First-principles data

r²SCAN gives IrPt$_4$NiSi$_4$ in Pm a volume of 14.3 Å³ per atom.
r²SCAN predicts that LaNi$_2$SbN in Cmcm has a volume of 16.3 Å³ per atom.
GGA-PBEsol predicts that Mg$_2$Zn$_3$O$_5$ in Imm2 has a volume of 11.8 Å³ per atom.
HSE gives CdAl$_4$SbP$_3$Se in Pm a volume of 23.4 Å³ per atom.
PET-OMAD-S (machine-learned potential) gives Y$_2$SnS in I4$_1$/amd a volume of 24.9 Å³ per atom.
GGA-PBEsol predicts that Ru$_3$Ge in P6$_3$/mmc has a volume of 13.6 Å³ per atom.
GGA-PBEsol gives Pd$_5$Zn in P-62m a volume of 14.4 Å³ per atom.
PET-OMat-S (machine-learned potential) predicts that Cu3SbTe4 in I-42m has a volume of 28.6 Å³ per atom.
PET-OMat-S (machine-learned potential) gives Mg4Hf4SbAs3 in Amm2 a volume of 21.1 Å³ per atom.
PET-MAD-S 1.6 (machine-learned potential) gives Cd$_2$SPo in I-42d a volume of 31.1 Å³ per atom.
PET-OMat-S (machine-learned potential) gives HfMn2O3 in P-62c a volume of 12.4 Å³ per atom.
r²SCAN+rVV10 predicts that Ta$_2$Ru$_3$Al in P4/mmm has a volume of 14.8 Å³ per atom.
r²SCAN gives HfNb$_2$WC$_4$ in Cm a volume of 11.3 Å³ per atom.
GGA-PBEsol predicts that BaMgIn3 in I-4m2 has a volume of 28.5 Å³ per atom.
r²SCAN predicts that Ti$_5$Nb$_2$ in C2/c has a volume of 17.5 Å³ per atom.
PET-OMat-S (machine-learned potential) gives HfZrNi$_2$Au in Cmmm a volume of 16.3 Å³ per atom.